Computed values

According to DFT (PBEsol), Co diffusing along a symmetric Σ5 (210)[001] tilt boundary in BCC niobium (remark: the same calculation in r2SCAN missed its lab check) has a Q along [001] (formation + migration) of 1.26 eV.